Task: estimate the r2SCAN meta-GGA result for Ca4Mg (space group I4/m).
Answer: shortest Ca–Mg distance 3.45 angstrom

Q: What does r²SCAN+rVV10 give for C<sub>8</sub>H<sub>20</sub>Cl<sub>2</sub>CoN<sub>4</sub>O<sub>4</sub> (space group P-1)?
A: The shortest H–O distance is 0.98 angstrom, the shortest H–C distance is 1.08 angstrom, the shortest N–C distance is 1.28 angstrom, the shortest H–Cl distance is 2.07 angstrom and the shortest N–Co distance is 2.12 angstrom.

Task: estimate the r2SCAN meta-GGA result for AgRh<sub>2</sub>Zr (space group P4/mmm).
Answer: shortest Rh–Ag distance 2.79 angstrom and shortest Zr–Rh distance 2.79 angstrom

Q: What does r2SCAN meta-GGA give for AuSc<sub>6</sub>Zn<sub>5</sub> (space group Cmmm)?
A: The shortest Sc–Zn distance is 2.84 angstrom and the shortest Sc–Au distance is 2.89 angstrom.

Q: What does r²SCAN+rVV10 give for C<sub>5</sub>H<sub>9</sub>Br<sub>4</sub>FeN<sub>2</sub> (space group P2<sub>1</sub>)?
A: The shortest H–C distance is 1.08 angstrom, the shortest N–C distance is 1.33 angstrom and the shortest Fe–Br distance is 2.33 angstrom.

Task: estimate the r2SCAN meta-GGA result for Lu3Ru2Pd (space group P4/mmm).
Answer: shortest Lu–Ru distance 2.83 angstrom and shortest Lu–Pd distance 2.95 angstrom

Q: What does r²SCAN+rVV10 give for C<sub>16</sub>H<sub>10</sub>F<sub>8</sub>I<sub>2</sub>O<sub>3</sub>S (space group P-1)?
A: The shortest C–I distance is 2.07 angstrom.

Q: What does r2SCAN meta-GGA give for B<sub>5</sub>GaNi<sub>12</sub> (space group Immm)?
A: The d<sub>NN</sub>(B–B) is 1.78 angstrom, the shortest Ni–B distance is 1.97 angstrom and the shortest Ni–Ga distance is 2.40 angstrom.

Task: estimate the r2SCAN meta-GGA result for Ba<sub>2</sub>InZn<sub>5</sub> (space group Cmcm).
Answer: d<sub>NN</sub>(Zn–Zn) 2.60 angstrom, shortest Zn–In distance 2.82 angstrom and shortest Ba–Zn distance 3.29 angstrom

Q: What does r2SCAN meta-GGA give for AuBa<sub>6</sub>Pd (space group R-3)?
A: The shortest Ba–Pd distance is 3.19 angstrom and the shortest Ba–Au distance is 3.29 angstrom.

Task: estimate the r2SCAN meta-GGA result for MoRh<sub>2</sub>Zn<sub>2</sub> (space group Cmmm).
Answer: shortest Rh–Zn distance 2.61 angstrom and shortest Mo–Rh distance 2.69 angstrom

Q: What does r2SCAN meta-GGA give for As<sub>4</sub>Hf<sub>2</sub>NiPd<sub>3</sub>Zr (space group Pm)?
A: The shortest Ni–As distance is 2.42 angstrom, the shortest Pd–As distance is 2.48 angstrom, the shortest Zr–As distance is 2.61 angstrom and the shortest Hf–As distance is 2.71 angstrom.

Task: estimate the r2SCAN meta-GGA result for Mg4Ir2In5 (space group P2/m).
Answer: shortest Mg–Ir distance 2.66 angstrom, shortest Ir–In distance 2.71 angstrom and d<sub>NN</sub>(In–In) 3.05 angstrom

Task: estimate the r²SCAN+rVV10 result for ClI<sub>2</sub>La<sub>2</sub> (space group R-3m).
Answer: shortest La–Cl distance 2.90 angstrom and shortest La–I distance 3.25 angstrom

Task: estimate the r2SCAN meta-GGA result for Al<sub>4</sub>PtZn (space group I4<sub>1</sub>/amd).
Answer: shortest Pt–Al distance 2.54 angstrom and shortest Zn–Al distance 2.57 angstrom

Q: What does r2SCAN meta-GGA give for Sr2Sc4As3O2 (space group I4/mmm)?
A: The shortest Sc–O distance is 2.16 angstrom, the shortest Sr–O distance is 2.60 angstrom and the shortest Sc–As distance is 2.79 angstrom.

Q: What does r²SCAN+rVV10 give for Na4Ca2SiAs4 (space group Cc)?
A: The shortest Si–As distance is 2.35 angstrom, the shortest Na–As distance is 2.85 angstrom and the shortest Ca–As distance is 2.97 angstrom.

Q: What does r²SCAN+rVV10 give for In<sub>2</sub>STe<sub>3</sub>Zn (space group P1)?
A: The shortest Zn–S distance is 2.35 angstrom, the shortest In–S distance is 2.51 angstrom and the shortest Zn–Te distance is 2.65 angstrom.

Task: estimate the r2SCAN meta-GGA result for AgIn<sub>5</sub>Sr<sub>2</sub> (space group Cmcm).
Answer: shortest Ag–In distance 2.72 angstrom, d<sub>NN</sub>(In–In) 2.93 angstrom and shortest Sr–In distance 3.43 angstrom

Task: estimate the r2SCAN meta-GGA result for CaSn<sub>9</sub>Y<sub>2</sub> (space group P4/mmm).
Answer: shortest Y–Sn distance 3.31 angstrom, d<sub>NN</sub>(Sn–Sn) 3.32 angstrom and shortest Ca–Sn distance 3.33 angstrom

Q: What does r2SCAN meta-GGA give for Ce2BiH3 (space group C2/m)?
A: The d<sub>NN</sub>(H–H) is 2.22 angstrom, the shortest Ce–H distance is 2.29 angstrom and the shortest Ce–Bi distance is 3.29 angstrom.

Task: estimate the r2SCAN meta-GGA result for BeHgSe<sub>2</sub> (space group P-4m2).
Answer: shortest Be–Se distance 2.28 angstrom and shortest Hg–Se distance 2.65 angstrom

Task: estimate the r²SCAN+U result for K3NiNp2O9 (space group P3m1).
Answer: shortest Np–O distance 1.97 angstrom, shortest Ni–O distance 2.06 angstrom and shortest K–O distance 2.86 angstrom

Q: What does r2SCAN meta-GGA give for PdZn<sub>4</sub>Zr (space group P6/mmm)?
A: The d<sub>NN</sub>(Zn–Zn) is 2.47 angstrom, the shortest Pd–Zn distance is 2.81 angstrom and the shortest Zr–Zn distance is 2.93 angstrom.

Q: What does r2SCAN meta-GGA give for AlGa<sub>2</sub>La<sub>2</sub> (space group P4/mbm)?
A: The d<sub>NN</sub>(Ga–Ga) is 2.62 angstrom, the shortest Ga–Al distance is 2.86 angstrom and the shortest La–Ga distance is 3.14 angstrom.

Q: What does r²SCAN+rVV10 give for Ca<sub>2</sub>CuSb<sub>2</sub> (space group Cmc2<sub>1</sub>)?
A: The shortest Cu–Sb distance is 2.63 angstrom, the shortest Ca–Cu distance is 3.04 angstrom and the shortest Ca–Sb distance is 3.08 angstrom.

Q: What does r²SCAN+rVV10 give for CuHgI<sub>6</sub>U (space group C2)?
A: The shortest Cu–I distance is 2.55 angstrom, the shortest Hg–I distance is 2.90 angstrom and the shortest U–I distance is 3.05 angstrom.

Q: What does r²SCAN+U give for CaO<sub>8</sub>Pu<sub>2</sub>Sc (space group P2)?
A: The shortest Pu–O distance is 1.97 angstrom, the shortest Sc–O distance is 2.12 angstrom and the shortest Ca–O distance is 2.26 angstrom.

Task: estimate the r²SCAN+rVV10 result for C<sub>11</sub>H<sub>16</sub>BrN (space group P2<sub>1</sub>).
Answer: shortest H–N distance 1.05 angstrom, shortest C–H distance 1.08 angstrom, d<sub>NN</sub>(C–C) 1.39 angstrom and shortest H–Br distance 2.20 angstrom

Q: What does r2SCAN meta-GGA give for NbSi<sub>6</sub>W<sub>2</sub> (space group C222)?
A: The d<sub>NN</sub>(Si–Si) is 2.53 angstrom, the shortest W–Si distance is 2.55 angstrom and the shortest Nb–Si distance is 2.58 angstrom.

Task: estimate the r²SCAN+rVV10 result for NaTlSrCl6 (space group P-31c).
Answer: shortest Tl–Cl distance 2.61 angstrom, shortest Na–Cl distance 2.82 angstrom and shortest Sr–Cl distance 2.89 angstrom

Task: estimate the r2SCAN meta-GGA result for antiperovskite BrNa<sub>3</sub>O.
Answer: shortest Na–O distance 2.27 angstrom and shortest Na–Br distance 3.21 angstrom